| Formula | Symmetry | Case | Method | Remark | Result |
|---|---|---|---|---|---|
| intermetallic TiMo5 | P4/mmm, No. 123 | - | PBE | doubtful: the k-mesh, or the interpolation on it, may be too coarse | N(E) within ~0.2 eV of EF 0.552 states/eV per atom |
| beta-CoAl | - | - | PBEsol | - | N(E) within ~0.2 eV of EF 0.410 states/eV per atom |
| YPbPS | P4/mmm | +1.2% biaxial strain in the (001) plane | AM05 | - | N(E) within ~0.2 eV of EF 0.068 states/eV per atom |
| fluorite-type MgH2 | - | - | PBEsol | - | N(E) within ~0.2 eV of EF 0.084 states/eV per atom; ΔE relative to the rutile structure 90.10 meV/atom |
| intermetallic Ag2CuSn | P2_1/m, No. 11 | +2.4% biaxial strain in the (001) plane, other dimensions held | LDA | doubtful: the k-mesh, or the interpolation on it, may be too coarse | N(E) within ~0.2 eV of EF 0.276 states/eV per atom |
| titanium chromium nitride (TiCrN2) | P-6m2, No. 187 | - | PBE | - | N(E) within ~0.2 eV of EF 0.489 states/eV per atom; avg. Fermi velocity vF 2.370 10⁵ m/s |
| HfWCN | R3m, No. 160 | - | LDA | - | N(E) within ~0.2 eV of EF 0.316 states/eV per atom; avg. Fermi velocity vF 6.397 10⁵ m/s |
| W5Mo2 | I4/mmm | +2.4% biaxial strain in the (001) plane | AM05 | - | N(E) within ~0.2 eV of EF 0.529 states/eV per atom |
| B2 LuAu | Pm-3m, No. 221 | -3% biaxial strain in the (111) plane, other dimensions held | LDA | - | N(E) within ~0.2 eV of EF 0.489 states/eV per atom; avg. Fermi velocity vF 7.064 10⁵ m/s |
| Pd2SeTe | - | two-dimensional crystal, on the lattice of Ni2SeTe | PBE | - | N(E) within ~0.2 eV of EF 0.648 states/eV per atom |
| gold antimonide (AuSb2) | Fm-3m, No. 225 | - | r2SCAN | doubtful | N(E) within ~0.2 eV of EF 0.335 states/eV per atom; avg. Fermi velocity vF 11.24 10⁵ m/s |
| silver lead tin sulfide (Ag2PbSnS4) | C2/m, No. 12 | - | LDA | - | N(E) within ~0.2 eV of EF 0.219 states/eV per atom |